Calculated properties

tetragonal InAl2P3 (I-4m2) by GFN1-xTB (tight binding) → volume per atom 23.1 Å^3/atom
SiO2 (Ima2), N substituting for O (site 3 of 3), 12.5% N by PBEsol → lattice constant a 10.08 Å, cell parameter along the b axis 8.536 Å, unit-cell edge length c 5.115 Å, doped-site bond distance d_avg, averaged over the 2 nearest neighbours 1.701 Å, ΔV_atom/V_atom 1.515 %
half-Heusler TiCoSb (F-43m) by PBEsol → theoretical band gap Eg 1.09 eV
rhombohedral Pb2PF(11-20) surface (R-3m), 8.3 Å film by LDA → EA 3.97 eV
SrCdSi3 (I4mm), (100) surface, 4.6 Å film by PBE → avg. NN distance rNN 2.664 Å, height difference between the highest and lowest nuclei in the film 2.503 Å, smallest interatomic separation 2.403 Å
tetragonal Ti2CN(110) surface (P4/mmm), 6.4 Å film by PBEsol → WF 3.57 eV
hexagonal TaMo3S8 (P-6m2), neutral missing Mo atom (VMo) (site 1 of 2), 36-atom cell, from the pure elements by PBE+D3(BJ) → E_f 6.93 eV
cubic iron monoaluminide (FeAl) (Pm-3m), (110)-oriented surface, 8.2 Å film by r2SCAN → net magnetic moment μ 1.10 μ_B/atom
tetragonal BaNi2As2 (I4/mmm) by r2SCAN → electronic density of states near the Fermi level (within about 0.4 eV) 0.700 states/eV per atom
tetragonal Ca2ScVO6 (I4/m) by LAK (remark: doubtful: it includes the strain energy of another functional's geometry) → formation energy -3.26 eV/atom
TiNb2CN2 (Imm2), Hf substituting for Nb (site 1 of 2), 10% Hf by PBEsol → electronic density of states near the Fermi level (within about 0.4 eV) 0.361 states/eV per atom
zinc-blende SnGe(110) surface, 10.8 Å film, hydrogen-capped by PBEsol → theoretical lowest direct band-gap energy E_dir 0.519 eV
orthorhombic FePt2Ni(110) surface (Pmmm), 6.5 Å film by PBEsol → WF 5.32 eV
monoclinic TiSnS4 (P2/m), Ga-for-Sn substitution (GaSn), 1 in 4 by PBE+D3(BJ) → electronic density of states near the Fermi level (within about 0.4 eV) 0.237 states/eV per atom
sphalerite zinc selenide, In-for-Zn substitution (InZn), 1 in 16 by PBEsol → lattice constant a 5.690 Å, doped-site bond distance d_avg, averaged over the 4 nearest neighbours 2.698 Å, ΔV_atom/V_atom 2.833 %
AlB2-type TaB2 (P6/mmm), neutral O interstitial, 24-atom cell by r2SCAN → largest host-atom relaxation distance 0.267 Å
2H-tungsten ditelluride, 2D form, 3 layers by HSEsol → theoretical lowest direct band-gap energy E_dir 1.504 eV
ScBi3O4Se2 (Amm2) by LDA → electron effective mass m* 0.53 m₀
tetragonal ceria (CeO2) (I41/amd), (100)-oriented surface, 8.5 Å film by r2SCAN → surface energy γ 0.73 J/m^2; vs experiment: CeO2 (Fm-3m): mean surface energy = 1.16 J/m² (surface enthalpy, anhydrous surface, averaged over facets, calorimetry on nanoparticles)
θ-TaN (P-6m2), O substituting for N, 1 in 18 by PBEsol → electronic density of states near the Fermi level (within about 0.4 eV) 0.076 states/eV per atom
rhombohedral Ag2TaNbO6 (R3) by r2SCAN → volume per atom 12.2 Å^3/atom
tetragonal HfZrSiGeO8 (I-4m2) by PBEsol → D_calc 6.085 g/cm³, avg. NN distance rNN 1.772 Å, lattice constant a 6.664 Å, unit-cell edge length c 6.127 Å, average distance from Si to its 4 nearest neighbors 1.649 Å, average distance from Ge to its 4 nearest neighbors 1.754 Å
Cu2MnSn (Cmcm), (001) surface, 4.3 Å film by PBEsol (remark: doubtful) → spin polarisation near the Fermi level 4.67 %
tetragonal CoPdGe (P4/nmm) by LDA → net magnetic moment μ 0.12 μ_B/atom
Si2AsP, neutral As-on-P antisite (site 1 of 3) in a sheet, 36-atom cell by LDA (remark: doubtful) → EA 4.09 eV
monoclinic cobalt monogermanide(110) surface, 10.7 Å film by r2SCAN → electronic density of states near the Fermi level (within about 0.2 eV) 0.715 states/eV per atom
ScTaC2 (R-3m) by PBE → lowest zone-center optical phonon frequency (negative if imaginary) 181.6 cm^-1
GeSnO4 (C2) by RPBE (remark: doubtful: it includes the strain energy of another functional's geometry) → formation energy -1.32 eV/atom
tantalum(V) nitride (Ta3N5), thin film exposing the (001) face, about 10 Å thick by PBEsol → theoretical band gap Eg 1.15 eV
monoclinic Si4C3Ge (Pm) by r2SCAN → electronic density of states near the Fermi level (within about 0.4 eV) 0.087 states/eV per atom
NaCl-type lanthanum monoselenide(001) surface, 15.3 Å film by PBE → electronic density of states near the Fermi level (within about 0.2 eV) 0.544 states/eV per atom
tetragonal MnFeNi2(100) surface (I-4m2), 7.1 Å film by PBE → WF 4.32 eV